ωB97M-V with measured sublimation enthalpies and rev-vdW-DF2's formation energy of the solid predicts that the reaction Ti(N(CH3)2)4(g) + 2 SiH3N(CH3)2(g) → TiSi2(s) + 6 CH3NCH2(g) + 6 H2(g) (remark: this method missed its lab check) has a reaction enthalpy ΔH at T = 298 K of 6.20 eV.